Computed values

Calculations on GaAs, doped with 10^19.1 cm⁻³ Be, grown at 700 °C with anion share 0.6 with HSE (33% exact exchange) with PBEsol spin-orbit shift yield a thermal ionisation energy of the acceptor of 0.0205 eV. Calculations on calcium-doped CuScO2 with a dopant concentration of 10^20.3 cm⁻³, grown at 1100 °C and a hydrogen partial pressure of 10^0 bar with anion and copper shares of 1 and 1 respectively with VASP (PBEsol with hybrid band edges) (remark: hydrogen from H2 or its compound with the anion, whichever gives it the lower chemical potential) yield a thermal ionisation energy of the acceptor of 0.256 eV. Calculations on GeO2 doped to 10^18.3 cm⁻³ with indium, grown at 1000 °C in 10^−0.5 bar of hydrogen with the anion chemical potential a fraction 0.9 of the way from the anion-poor to the anion-rich limit, and subsequently annealed at 800 °C with VASP (PBEsol with hybrid band edges) (remark: hydrogen from H2 or its compound with the anion, whichever gives it the lower chemical potential) yield a thermal ionisation energy of the acceptor of 0.112 eV. With HSE (25% exact exchange, 33% in cubic BN), we obtain for BP, doped with 10^19.6 cm⁻³ Be, grown at 1100 °C with anion share 0 a thermal ionisation energy of the acceptor of 0.0820 eV.